Calculated properties

Calculations on the gas-phase dissociative ionization e⁻ + SeMePh → SeMe⁺ + Ph + 2 e⁻ with CCSD(T)//ωB97X-D3(BJ) (remark: not checked against measurements) yield a thermochemical threshold energy at 0 K of 12.04 eV.

With r2SCAN-D4//ωB97X-D3(BJ), we obtain for the gas-phase dissociative ionization e⁻ + Co(CF3)(CO)4 → Co(CO)4 + CF3⁺ + 2 e⁻ (remark: not checked against measurements; the double hybrid and the other functionals disagree) a thermochemical threshold energy at 0 K of 11.22 eV.

Calculations on electron-induced charge-separating dissociation of the isolated Fe(CO)3(THF) complex into Fe(CO)3⁻ and THF⁺, with the electron scattered (thf: tetrahydrofuran) with B2GP-PLYP-D3(BJ)//ωB97X-D3(BJ) (remark: not checked against measurements; spin-contaminated; a ground state's spin is unsure) yield a thermochemical threshold energy at 0 K of 8.47 eV.

Calculations on the gas-phase dissociative electron attachment e⁻ + Ti(SiH3)(NMe2)3 → Ti(NMe2)3⁻ + SiH3 with B2GP-PLYP-D3(BJ)//ωB97X-D3(BJ) (remark: not checked against measurements; a ground state's spin is unsure) yield a thermochemical threshold energy at 0 K of 2.75 eV.

Calculations on the reaction MgH(NiPr2)(g) + e⁻ → Mg(NiPr2)(g) + H⁻(g) with B2GP-PLYP-D3(BJ)//ωB97X-D3(BJ) (remark: not checked against measurements) yield a thermochemical threshold energy at 0 K of 2.43 eV.

With ωB97M-V//ωB97X-D3(BJ), we obtain for the gas-phase dissociative electron attachment e⁻ + SiCl3(iPr-amd) → SiCl2(iPr-amd)⁻ (rearranged) + Cl (iPr-amd: N,N'-diisopropylacetamidinato) (remark: not checked against measurements) a thermochemical threshold energy at 0 K of 2.41 eV.

With PBE0-D3(BJ)//ωB97X-D3(BJ), we obtain for the gas-phase dissociative electron attachment e⁻ + LaCl2(OtBu) → LaCl2⁻ + OtBu (remark: not checked against measurements) a thermochemical threshold energy at 0 K of 3.79 eV.

With PBE0-D3(BJ)//ωB97X-D3(BJ), we obtain for the gas-phase dissociative electron attachment e⁻ + Mg(OiPr)2 → Mg(OiPr)⁻ + OiPr (remark: not checked against measurements) a thermochemical threshold energy at 0 K of 2.62 eV.

Calculations on the gas-phase dissociative electron attachment e⁻ + PtCl2(cod) → PtCl2⁻ + cod (cod: 1,5-cyclooctadiene) with PBE0-D3(BJ)//ωB97X-D3(BJ) (remark: not checked against measurements) yield a thermochemical threshold energy at 0 K of 0.02 eV.

With B2GP-PLYP-D3(BJ)//ωB97X-D3(BJ), we obtain for the gas-phase ion-pair formation e⁻ + Co(vtms)(CO)(NO) → Co(vtms)(NO)⁻ + CO⁺ + e⁻ (vtms: vinyltrimethylsilane) (remark: not checked against measurements) a thermochemical threshold energy at 0 K of 14.56 eV.

Calculations on the gas-phase dissociative ionization e⁻ + Fe(chd)(CO)3 → Fe(chd)(CO)2 + CO⁺ + 2 e⁻ (chd: 1,3-cyclohexadiene) with PBE0-D3(BJ)//ωB97X-D3(BJ) (remark: not checked against measurements; the double hybrid and the other functionals disagree; a ground state's spin is unsure) yield a thermochemical threshold energy at 0 K of 16.01 eV.

With CCSD(T)//ωB97X-D3(BJ), we obtain for the gas-phase dissociative electron attachment e⁻ + SbCl2(OiPr) → SbCl2⁻ + OiPr (remark: not checked against measurements; a ground state's spin is unsure) a thermochemical threshold energy at 0 K of 1.45 eV.